First-principles data

LAK on r2SCAN geometries run on amorphous oxide of In and Zn in the atomic ratio 1:2, In atom (neighbours O at 2.07, 2.08, 2.10 and 2.13 Å; nearest metal Zn at 3.12 Å; 2.37 Å from the defect) at an O vacancy with one H 2.4 Å away (charge 0; as H on metal; the missing O was bonded to 2 In and 1 Zn; the metals nearest to the vacant site are In at 1.8 Å, Zn at 1.8 Å, In at 2.4 Å, In at 3.1 Å and Zn at 3.7 Å) (remark: not checked against measurements; a learned potential made the glass; the isotropic part lacks core polarization; this form is never the stable one in HSE06) finished: ¹¹⁵In isotropic hyperfine coupling constant = 23.2 MHz, ¹¹⁵In HFCC (smallest-magnitude principal component) = 20.4 MHz, principal ¹¹⁵In hyperfine coupling constant of intermediate magnitude = 20.8 MHz, ¹¹⁵In hyperfine coupling tensor principal component (largest in magnitude) = 28.3 MHz
r2SCAN ΔSCF run on amorphous HfO2 between TiN(001) electrodes, added O atom (bonded to 6 Ti at 2.17 to 2.21 Å; 4.2 Å into the electrode from the electrode's outer plane) at O on N's site (4.2 Å into the electrode from the electrode's outer plane) in a stack (remark: atoms' shifts narrowly missed their lab check; one small model of the interface; the stack has a lower, rebuilt form; the shift's zero is unsure by a few tenths of an eV; includes this model's interface dipole) finished: O 1s BE shift (reference: mean peak position in defect-free amorphous HfO2, 3–5.5 Å from the metal) = 0.02 eV
r2SCAN on r2SCAN+rVV10 geometries run on bare Ge(100), with buckled dimers (p(2×2)), surface Ge atom (bonded to 3 Ge, and to Si of the adsorbate; 0.3 Å below the adsorbate-free surface's top heavy atom; one of 3 alike) beside the adsorbed product of the step SiCl3* → SiCl2* + Cl* (earlier: Si2Cl6 dissociates at its bond to SiCl3; SiCl3 = trichlorosilyl), coverage 0.78 per nm² (remark: the product may have lower forms) finished: ground-state q_Bader(Ge) = -0.04 e, final-state Bader charge of Ge, including the core-hole charge = -0.42 e, range of initial-state Ge 3d5/2 core-level shifts among like atoms (max − min) = 0.12 eV
B3LYP-D4/C-PCM run on first intermediate in the aqueous cleavage of the Si-N bond of Si(NH2)F2-N(SiH3)2 (a cluster model of silicon nitride) by F⁻ with NH4⁺, 3 further explicit waters, etchant at 1 mol/L, its parts already together, associative path; at this point: adduct finished: Si–N distance to the leaving group = 1.751 Å
LAK on r2SCAN geometries run on Zn-doped 4H-SiC (P6₃mc, 3.0×10²¹ cm⁻³, 6.25% of Si sites substituted), neutral impurity under periodic boundary conditions, hexagonal-layer site surrounded by 4 C, site-symmetry group 3m, cell held at the undoped r2SCAN lattice, without spin-orbit coupling (remark: not checked against measurements; another form is close in energy, and other methods may prefer it; its carriers are neither clearly free nor bound) finished: ΔE on doping of the lowest split CBM level (minority spin) = 0.058 eV, spectral weight of the lowest level of the split conduction band edge (minority spin) = 23 %, ΔE_CBM (doped − undoped, 2nd-lowest sublevel, minority spin) = 0.176 eV, minority-spin spectral weight of the second-lowest CBM sublevel = 35 %, minority-spin doping-induced shift of the third-lowest split conduction band edge level = 0.470 eV, third-lowest split CB-edge level spectral weight, minority spin = 26 %
optB88-vdW//rev-vdW-DF2 run on Al(CH3)Cl2 adsorbed on Al/Cu-terminated θ-CuAl2(101) (remark: the same calculation in rev-vdW-DF2 missed its lab check on binding energies) finished: ΔG of adsorption at 200 °C and a pressure of 10 Pa, harmonic adsorbate model = -0.15 eV, ΔG of adsorption at 300 °C and a pressure of 10 Pa, harmonic adsorbate model = 0.11 eV, ΔG of adsorption at 400 °C and a pressure of 10 Pa, harmonic adsorbate model = 0.36 eV
r2SCAN run on CuI (F-43m), under uniaxial tension along [110], all other stress components relaxed (remark: past the first instability in r2SCAN) finished: volume change at 17.5% tensile strain = 3.9 %, volume change at 20% tensile strain = 4.0 %, volume change at 22.5% tensile strain = 4.0 %, volume change at 25% tensile strain = 4.0 %
r2SCAN run on interstitial H near SiO2 on Si-strained Si0.5Ge0.5(001), depth of 0.4 Å in amorphous SiO2 from interface 2, 1 Si neighbor(s) in charge state +1, 1 Si neighbor(s) in charge state -1 (remark: one site in one model; shallow levels aren't counted; its rebonding leaves an atom further out short of a bond) finished: q(E_F = E_VBM), Si0.5Ge0.5 = 0.00 e, thermodynamically stable charge state at E_F = E_CBM in Si0.5Ge0.5 = -1 e